At the r²SCAN level, yttrium magnesium carbide (Y3Mg3C) (Fd-3m, cubic) shows an interband ε2 (3 eV) of 8.4 and an interband ε2 (5 eV) of 4.5. At the r²SCAN level, Zr3Co2RuGa3 intermetallic (P-62m, hexagonal) shows an interband ε2 (3 eV) of 23 and an interband ε2 (5 eV) of 10. According to r²SCAN, HoPd2Si (Pnma) has an interband ε2 (3 eV) of 11 and an interband ε2 (5 eV) of 7.2. According to r²SCAN, MgPt7Ge2Bi2 (I4/mmm) has an interband ε2 (0.5 eV) of 108, an interband ε2 (0.75 eV) of 70, an interband ε2 (1 eV) of 45, an interband ε2 (1.25 eV) of 35, an interband ε2 (1.5 eV) of 27 and an interband ε2 (2 eV) of 22. According to r²SCAN, Rh4CuZn5 intermetallic (P4/mmm, tetragonal) has an interband ε2 (0.5 eV) of 45, an interband ε2 (0.75 eV) of 29, an interband ε2 (1 eV) of 21, an interband ε2 (1.25 eV) of 17, an interband ε2 (1.5 eV) of 16 and an interband ε2 (2 eV) of 16. At the r²SCAN level, ThMgZn intermetallic (P-62m, hexagonal) shows an interband ε2 (3 eV) of 8.1 and an interband ε2 (5 eV) of 4.2. According to r2SCAN+rVV10, yttrium arsenide (Y2As) (Cmcm, orthorhombic) has an interband ε2 (3 eV) of 8.6 and an interband ε2 (5 eV) of 7.7. At the r²SCAN level, CeNi2 intermetallic (Fd-3m, cubic) shows an interband ε2 (3 eV) of 23 and an interband ε2 (5 eV) of 8.6. According to r²SCAN, Hf2PdAl3 (P63/mmc) has an interband ε2 (0.5 eV) of 64, an interband ε2 (0.75 eV) of 49, an interband ε2 (1 eV) of 32, an interband ε2 (1.25 eV) of 24, an interband ε2 (1.5 eV) of 21 and an interband ε2 (2 eV) of 19. According to r²SCAN, Ca6Ag5In intermetallic (Cmmm, orthorhombic) has an interband ε2 (3 eV) of 5.4 and an interband ε2 (5 eV) of 3.2. According to r²SCAN, Zr6NiZn2 intermetallic (P-62m, hexagonal) has an interband ε2 (0.5 eV) of 94, an interband ε2 (0.75 eV) of 50, an interband ε2 (1 eV) of 34, an interband ε2 (1.25 eV) of 26, an interband ε2 (1.5 eV) of 24 and an interband ε2 (2 eV) of 25. At the r²SCAN level, Ga3Bi intermetallic (P4mm, tetragonal) shows an interband ε2 (0.5 eV) of 63, an interband ε2 (0.75 eV) of 61, an interband ε2 (1 eV) of 49, an interband ε2 (1.25 eV) of 51, an interband ε2 (1.5 eV) of 60 and an interband ε2 (2 eV) of 44. According to r²SCAN, RhPdSi (F-43m) has an interband ε2 (3 eV) of 9.8 and an interband ε2 (5 eV) of 7.3. According to r2SCAN+rVV10, TaPtSe5 (Cmcm) has an interband ε2 (3 eV) of 8.5 and an interband ε2 (5 eV) of 8.4. At the r²SCAN level, ScNiPtZn (F-43m) shows an interband ε2 (0.5 eV) of 95, an interband ε2 (0.75 eV) of 26, an interband ε2 (1 eV) of 18, an interband ε2 (1.25 eV) of 18, an interband ε2 (1.5 eV) of 13 and an interband ε2 (2 eV) of 13. At the r²SCAN level, bismuth titanium sulfide (BiTiS2) (P2/c, monoclinic) shows an interband ε2 (3 eV) of 7.2 and an interband ε2 (5 eV) of 7.1. According to r²SCAN, tantalum chromium boride (TaCr2B6) (P6/mmm, hexagonal) has an interband ε2 (0.5 eV) of 33, an interband ε2 (0.75 eV) of 46, an interband ε2 (1 eV) of 39, an interband ε2 (1.25 eV) of 39, an interband ε2 (1.5 eV) of 43 and an interband ε2 (2 eV) of 16. According to r²SCAN, LaPdSnGe (Cmcm) has an interband ε2 (0.5 eV) of 37, an interband ε2 (0.75 eV) of 27, an interband ε2 (1 eV) of 24, an interband ε2 (1.25 eV) of 18, an interband ε2 (1.5 eV) of 18 and an interband ε2 (2 eV) of 16. According to r²SCAN, YHf intermetallic (P-6m2, hexagonal) has an interband ε2 (0.5 eV) of 85, an interband ε2 (0.75 eV) of 29, an interband ε2 (1 eV) of 22, an interband ε2 (1.25 eV) of 21, an interband ε2 (1.5 eV) of 22 and an interband ε2 (2 eV) of 25. At the r²SCAN level, magnesium rhodium germanide (MgRhGe2) (Cmcm, orthorhombic) shows an interband ε2 (3 eV) of 15 and an interband ε2 (5 eV) of 10. According to r²SCAN, Ca5Mg2Zn2Ga intermetallic (P4/mbm, tetragonal) has an interband ε2 (3 eV) of 5.2 and an interband ε2 (5 eV) of 3.1. At the r²SCAN level, praseodymium osmium boride (PrOs2B2) (Fddd, orthorhombic) shows an interband ε2 (3 eV) of 13 and an interband ε2 (5 eV) of 9.0. At the r²SCAN level, Ca3Ni2Ga4 intermetallic (C2/m, monoclinic) shows an interband ε2 (0.5 eV) of 76, an interband ε2 (0.75 eV) of 38, an interband ε2 (1 eV) of 31, an interband ε2 (1.25 eV) of 20, an interband ε2 (1.5 eV) of 16 and an interband ε2 (2 eV) of 14. At the r²SCAN level, TiWRe intermetallic (Cmcm, orthorhombic) shows an interband ε2 (3 eV) of 22 and an interband ε2 (5 eV) of 21. At the r²SCAN level, Ti3Pd5 (P4/mmm) shows an interband ε2 (3 eV) of 21 and an interband ε2 (5 eV) of 8.8. At the r²SCAN level, Sr5Zn5Ga2 intermetallic (C2/m, monoclinic) shows an interband ε2 (0.5 eV) of 63, an interband ε2 (0.75 eV) of 38, an interband ε2 (1 eV) of 30, an interband ε2 (1.25 eV) of 22, an interband ε2 (1.5 eV) of 18 and an interband ε2 (2 eV) of 8.9. At the r²SCAN level, Hf2Mo3Al4 intermetallic (Fmmm, orthorhombic) shows an interband ε2 (3 eV) of 20 and an interband ε2 (5 eV) of 11. At the r²SCAN level, YScPt4Al2 intermetallic (P-6m2, hexagonal) shows an interband ε2 (0.5 eV) of 75, an interband ε2 (0.75 eV) of 46, an interband ε2 (1 eV) of 29, an interband ε2 (1.25 eV) of 20, an interband ε2 (1.5 eV) of 13 and an interband ε2 (2 eV) of 13. According to r²SCAN, Ni3Cu2Zn2 intermetallic (C2/m, monoclinic) has an interband ε2 (3 eV) of 10 and an interband ε2 (5 eV) of 8.6. At the r²SCAN level, scandium aluminum boride (Sc2AlB6) (P6/mmm, hexagonal) shows an interband ε2 (3 eV) of 11 and an interband ε2 (5 eV) of 9.7. At the r²SCAN level, Fe3Sn intermetallic (Pmmn, orthorhombic) shows an interband ε2 (0.5 eV) of 74, an interband ε2 (0.75 eV) of 45, an interband ε2 (1 eV) of 29, an interband ε2 (1.25 eV) of 21, an interband ε2 (1.5 eV) of 17 and an interband ε2 (2 eV) of 16. According to r²SCAN, PdPt2Au intermetallic (R-3m, rhombohedral) has an interband ε2 (0.5 eV) of 127, an interband ε2 (0.75 eV) of 66, an interband ε2 (1 eV) of 38, an interband ε2 (1.25 eV) of 29, an interband ε2 (1.5 eV) of 25 and an interband ε2 (2 eV) of 18.